Calculated properties

When C12H12N2O5S (space group P-1, triclinic) is calculated with r²SCAN+rVV10 shifted to the HSE06 gap, the static refractive index n(0) is 1.92, the high-frequency dielectric constant is 3.67, the real refractive index (589 nm) is 2.09, the long-wavelength refractive-index anisotropy is 0.739, the Δn(589 nm) is 1.014 and the photon energy at which the direct absorption coefficient reaches 1 μm⁻¹ is 2.55 eV. When Ba3Sc(CO3)F7 (space group Cmcm) is calculated with r²SCAN shifted to the HSE06 gap, the static refractive index n(0) is 1.58, the high-frequency dielectric constant is 2.49, the real refractive index (589 nm) is 1.59, the long-wavelength refractive-index anisotropy is 0.075, the Δn(589 nm) is 0.079 and the Abbe value is 78. We ran r²SCAN+rVV10 shifted to the HSE06 gap on Ag2CdSnSeS3 (space group Cm, monoclinic) and found that its static refractive index n(0) is 2.61, its high-frequency dielectric constant is 6.81, its real refractive index (589 nm) is 2.75, its long-wavelength refractive-index anisotropy is 0.104, its Δn(589 nm) is 0.285 and its photon energy at which the direct absorption coefficient reaches 1 μm⁻¹ is 1.19 eV. When Cs2ZrI4Cl2 (space group C2/m, monoclinic) is calculated with r²SCAN+rVV10 shifted to the HSE06 gap, the static refractive index n(0) is 2.03, the high-frequency dielectric constant is 4.12, the real refractive index (589 nm) is 2.15, the long-wavelength refractive-index anisotropy is 0.142, the Δn(589 nm) is 0.230 and the Abbe value is 8.6. When Hg3Ta2(SO4)F10 (space group Fdd2, orthorhombic) is calculated with r²SCAN+rVV10 shifted to the HSE06 gap, the static refractive index n(0) is 1.87, the high-frequency dielectric constant is 3.50, the real refractive index (589 nm) is 1.96, the long-wavelength refractive-index anisotropy is 0.218, the Δn(589 nm) is 0.305 and the Abbe value is 12. When LiCuF4 (space group P21/c) is calculated with r²SCAN shifted to the HSE06 gap, the static refractive index n(0) is 1.82, the high-frequency dielectric constant is 3.33, the real refractive index (589 nm) is 1.95, the long-wavelength refractive-index anisotropy is 0.239, the Δn(589 nm) is 0.353 and the Abbe value is 7.2. When K4US5 (space group I4, tetragonal) is calculated with r²SCAN+rVV10 shifted to the HSE06 gap, the static refractive index n(0) is 2.13, the high-frequency dielectric constant is 4.52, the real refractive index (589 nm) is 2.34, the long-wavelength refractive-index anisotropy is 0.095, the Δn(589 nm) is 0.087 and the photon energy at which the direct absorption coefficient reaches 1 μm⁻¹ is 2.43 eV. We ran r²SCAN+U shifted to the HSE06 gap on V2O3F3 (space group P1) and found that its static refractive index n(0) is 2.08, its high-frequency dielectric constant is 4.31, its real refractive index (589 nm) is 2.21, its long-wavelength refractive-index anisotropy is 0.408, its Δn(589 nm) is 0.492 and its Abbe value is 8.5.